DFT results

At the rev-vdW-DF2 on r2SCAN+rVV10 geometries level, the reaction C=C + HBr → C(Br)-CH of one molecule with one C=C bond in hydrogenated amorphous carbon with 36 atomic percent hydrogen (simulated as C₉₆H₅₄) (at one 1.37 Å bond picked for a low product, with the attacked C bonded to 1 H and 2 C, and the double bond's other C to 3 C at angles of 108° and 127° to the bond) (remark: not checked against measurements; the glass is a bond-switching model; other bonds change too; the molecule is no longer intact at the start) shows a reactant complex energy with respect to the isolated molecule and the empty glass of -1.47 eV.
At the PBE0-D3(BJ) on r2SCAN+rVV10 geometries level, the reaction S-S + NH3 → S-NH2 + H-S of one molecule with one S-S bond in GeS₂ in the amorphous state (at one 2.06 Å bond picked as typical, with the attacked S bonded to 2 S, and the leaving S to 1 S and 1 Ge at an angle of 96° to the bond) (remark: not checked against measurements; a learned potential made the glass) shows a reactant complex energy with respect to the isolated molecule and the empty glass of -0.41 eV.
At the r2SCAN on r2SCAN+rVV10 geometries level, the reaction Si-OH + CH3OH → Si-OCH3 + H2O of one molecule with one Si-OH bond in OH-containing amorphous SiO₂ (OH/Si molar ratio 1/6, cell composition Si₃₆O₇₅H₆) (one typical bond, r(Si–O) = 1.61 Å, CN(attacked Si) = 4 O, CN(leaving O) = 1 H + 1 Si, θ at O = 127° relative to the bond) (remark: not checked against measurements; the glass is a bond-switching model) shows a reactant complex energy with respect to the isolated molecule and the empty glass of -0.17 eV.
At the PBE0-D3(BJ) on r2SCAN+rVV10 geometries level, the reaction Si-O + H2S → Si-SH + H-O of one molecule with one Si-O bond in HfSiO₄ in the amorphous state (single typical site: bond length 1.62 Å, Si under attack with 4 O neighbors, departing O with 2 Si neighbors and a bond angle of 138°) (remark: not checked against measurements; a learned potential made the glass; the search is unsure in glasses with a metal) shows a reactant complex energy with respect to the isolated molecule and the empty glass of -0.06 eV.
At the r2SCAN on r2SCAN+rVV10 geometries level, the reaction Si-C + CH3OH → Si-OCH3 + H-C of one molecule with one Si-C bond in amorphous SiOCN with 11% H (modelled as Si40O40N18C10H14) (at one 1.86 Å bond picked as typical, with the attacked Si bonded to 2 O, 1 N and 1 C, and the leaving C to 2 H and 2 Si at angles of 109°, 110° and 112° to the bond) (remark: not checked against measurements; the glass is a bond-switching model) shows a reactant complex energy with respect to the isolated molecule and the empty glass of -0.45 eV.
According to PBE0-D3(BJ) on r2SCAN+rVV10 geometries, the reaction Ge-Se + HCl → Ge-Cl + H-Se of one molecule with one Ge-Se bond in GeSe₂ in the amorphous state (single typical site: bond length 2.38 Å, Ge under attack with 4 Se neighbors, departing Se with 2 Ge neighbors and a bond angle of 80°) (remark: not checked against measurements; a learned potential made the glass) has a reactant complex energy with respect to the isolated molecule and the empty glass of -0.46 eV.
According to rev-vdW-DF2 on r2SCAN+rVV10 geometries, the reaction Zr-O + H2S → Zr-SH + H-O of one molecule with one Zr-O bond in ZrO₂ in the amorphous state (a single bond of length 2.23 Å selected for low TS energy, target Zr bound to 6 O, departing O bound to 4 Zr at 96°, 100° and 121° from the bond) (remark: not checked against measurements; a learned potential made the glass; other bonds change too; the search is unsure in glasses with a metal) has a reactant complex energy with respect to the isolated molecule and the empty glass of 0.89 eV.
At the PBE0-D3(BJ) on r2SCAN+rVV10 geometries level, the reaction Si-H + H2 → Si-H + H2 of one molecule with one Si-H bond in silicon-rich hydrogenated amorphous silicon nitride (SiN:H) with 13% H (modelled as Si52N56H16) (at one 1.5 Å bond picked for a low transition state, with the attacked Si bonded to 1 H, 1 N and 2 Si, and the leaving H to 1 Si) (remark: not checked against measurements; the glass is a bond-switching model) shows a reactant complex energy with respect to the isolated molecule and the empty glass of 1.20 eV.
According to r2SCAN on r2SCAN+rVV10 geometries, the reaction Si-H + CH3OH → Si-OCH3 + H2 of one molecule with one Si-H bond in hydrogenated amorphous silicon, with 10% H (modelled as H12Si108) (at one 1.5 Å bond picked for a low transition state, with the attacked Si bonded to H at 1.50, Si at 2.35, Si at 2.45 and Si at 2.49 Å, and the leaving H to 1 Si) (remark: not checked against measurements; a learned potential made the glass; some cells of the glass have a lower form; counted from a lower form of the glass) has a reactant complex energy with respect to the isolated molecule and the empty glass of -0.08 eV.
At the r2SCAN on r2SCAN+rVV10 geometries level, the reaction Nb-O + CH3OH → Nb-OCH3 + H-O of one molecule with one Nb-O bond in Nb₂O₅ in the amorphous state (one bond chosen for a low-lying TS, d(Nb–O) = 3.39 Å, ∠Nb–O–Nb = 113° and 134° from this bond, 5 O on the attacked Nb, 2 Nb on the leaving O) (remark: not checked against measurements; a learned potential made the glass; other bonds change too; the search is unsure in glasses with a metal; counted from a lower form of the glass) shows a reactant complex energy with respect to the isolated molecule and the empty glass of -0.27 eV.
According to rev-vdW-DF2 on r2SCAN+rVV10 geometries, the reaction Si-CH3 + H2S → Si-SH + CH4 of one molecule with one Si-CH3 bond in OSG (SiCOH) with one methyl group per three Si atoms (modeled as Si₃₀C₁₀O₅₅H₃₀) (scissile bond of 1.84 Å chosen to give a low-energy transition structure, attacked Si center bearing 3 O and 1 C, departing C bearing 3 H and 1 Si, angled 111°, 111° and 111° from that bond) (remark: not checked against measurements; the glass is a bond-switching model) has a reactant complex energy with respect to the isolated molecule and the empty glass of -0.36 eV.
According to PBE0-D3(BJ) on r2SCAN+rVV10 geometries, the reaction Si-Si + HCl → Si-Cl + H-Si of one molecule with one Si-Si bond in amorphous SiO_x (x = 1.75) in a supercell of composition Si₄₀O₇₀ (low-product site with a 2.3 Å Si–Si bond, target Si bound to 3 O and 1 Si, leaving Si bound to 3 O and 1 Si inclined at 110°, 110° and 111° to the bond) (remark: not checked against measurements; the glass is a bond-switching model) has a reactant complex energy with respect to the isolated molecule and the empty glass of -0.43 eV.